Formula & System & Functional & Remark & Result \\
\hline
antipolar Pbca ZrO2 co-doped with 3.12% Y on the cation sublattice and 1.56% F on the anion sublattice & zero external stress, random alloy modelled by one Zr31YO63F SQS & r²SCAN & not checked against measurements & energy relative to the polar orthorhombic Pca2_1 phase -8.7 meV per formula unit \\
the aqueous cleavage of the Si-O bond of Si(NHSiH3)2(OH)-OSiH3 (a cluster model of silicon oxynitride) by acid hydrolysis with H3O⁺ & 3 further explicit waters, etchant at 1 mol/L, associative path & LC-ωPBE-D3(BJ)/SMD//B3LYP-D4 & this method missed its lab check & Gibbs free energy of the reactant complex relative to the separated reactants at 25 °C 25.9 kJ/mol; G(TS1) − G(separated reactants) for Si–O formation at 25 °C 53.1 kJ/mol; Gibbs free energy of the first intermediate (adduct) relative to the separated reactants at 25 °C 28.9 kJ/mol; Gibbs free energy change from the isolated reactants to the second transition state (involving 3 H transfers) at 25 °C 58.8 kJ/mol; ΔG(IM2) relative to isolated reactants (adduct, T = 25 °C) 1.4 kJ/mol; ΔG‡ for Si-O bond formation via TS3 measured from the separated reactants at 25 °C 46.2 kJ/mol \\
bare Ru(0001) slab & reaction HfI4 → HfI3* + I* at a full inhibitor layer of acetylacetone (enol) (bound by Hacac → C5H7O2* + ½ H2; 2.5 per nm²), 1.57 nm² surface unit cell & rev-vdW-DF2//r2SCAN+rVV10 & not checked against measurements; from a constrained structure, not a true saddle; the inhibitors move aside, over an unknown barrier & ETS relative to the separated reactants -1.98 eV; ΔE‡ shift of the TS level by the inhibitor (inhibited − uninhibited, best site on each) 2.96 eV \\
amorphous In-Ga-Zn oxide (In:Ga:Zn = 1:3:6) & O atom (bonded to 1 In and 3 Zn; 3.42 Å from the defect) at an O vacancy (charge +2; the missing O was bonded to 1 Ga and 3 Zn; nearest metals Zn at 1.9 Å, Zn at 2.4 Å, Ga at 2.8 Å, Zn at 3.0 Å and Zn at 3.1 Å) & LAK on r2SCAN geometries & such values missed their lab check; a learned potential made the glass & ¹⁷O C_Q -2.13 MHz \\
monoclinic P21/c Hf0.5Zr0.5O2 co-doped with Y (12.5%) and Nb (12.5%) on the cation sublattice & zero external stress, random alloy modelled by one Hf12Zr12Y4Nb4O64 SQS & r2SCAN+rVV10 & not checked against measurements & BH 157 GPa; GH 90 GPa \\
fully H-covered 4H-SiC(0001) (one adatom on each surface Si site) & O atom (in OH; bonded to H, and to Si of the surface; donating an H bond to O) of reacted O2 (split into 2 × OH (with H from the slab, on Si)), adsorption density 1.02 nm⁻² & PBEsol ΔSCF on r2SCAN+rVV10 geometries & other products may be lower & binding energy Eb of the oxygen 1s level with respect to the vacuum level of the surface without adsorbates (calibrated to one measured line) 536.96 eV \\
amorphous HfO2 with 6.7 OH per nm² & inhibitor layer of pinacolborane (bound by HBpin + H* → BC6H12O2* + H2), 1.19 nm² cell & HSE06-D3(BJ)//r2SCAN+rVV10 & r2SCAN+rVV10 missed its lab check on layers' densities and losses; one patch of a glass that a learned potential made; sensitive to the site; the full layer is bonded otherwise than a lone molecule & coverage-dependent reaction energy per added molecule (2.5 to 3.3 molecules per nm²) -1.00 eV; coverage-dependent reaction energy per added molecule (3.3 to 4.2 molecules per nm²) 1.48 eV \\
unmodified gold (111) & ordered monolayer of the thiol C18H38S (R-SH → RS* + ½ H2, R = octadecyl) & r2SCAN+rVV10 on rev-vdW-DF2 geometries & not checked against measurements; without the metal adatoms that real thiolates bind; without the herringbone reconstruction; a small difference, which magnifies errors & differential reaction energy per molecule from 3.92 to 4.58 molecules/nm² (negative = favorable) -1.8 eV; differential reaction energy per molecule from 4.58 to 5.49 molecules/nm² (negative = favorable) -1.4 eV \\
amorphous mixed oxide of indium, gallium and zinc in the atomic proportions 5:1:6 & Zn atom (bonded to 5 O; to 4 O without the defect; 3.89 Å from the defect) at interstitial H (charge -1; as H on metal; nearest metals In at 1.9 Å, In at 1.9 Å, In at 2.8 Å, Zn at 3.0 Å and Zn at 3.2 Å) & r²SCAN & such values missed their lab check; a learned potential made the glass; usually not the lowest form at this charge & ⁶⁷Zn C_Q -17.8 MHz; EFG asymmetry parameter η 0.11 \\
wurtzite GaN containing 16.7 at.% yttrium relative to total cations & (0001) film, -2% biaxial strain, one Ga40Y8N48 SQS & DFT-LDA & not checked against measurements & piezoelectrically stiffened longitudinal sound velocity along the c axis 7.32 km/s \\
gas-phase dissociative electron attachment e⁻ + InMe(NH2)2 → In(NH2)2⁻ + CH3 & - & PBE0-D3(BJ)//ωB97X-D3(BJ) & not checked against measurements & thermochemical threshold Eth(0 K) 0.92 eV \\
cubic diamond (C) & W interstitial, neutral charge state, defect density 1×10²⁰ cm⁻³ & r2SCAN + T-matrix and Boltzmann transport & this method missed its lab check & average phonon-defect scattering rate at 4 THz due to force-constant changes only 0.41 ns⁻¹; average phonon-defect scattering rate at 6 THz due to force-constant changes only 2.1 ns⁻¹; average phonon-defect scattering rate at 8 THz due to force-constant changes only 7.0 ns⁻¹; average phonon-defect scattering rate at 12 THz due to force-constant changes only 48 ns⁻¹; average phonon-defect scattering rate at 16 THz due to force-constant changes only 210 ns⁻¹; average phonon-defect scattering rate at 24 THz due to force-constant changes only 170 ns⁻¹ \\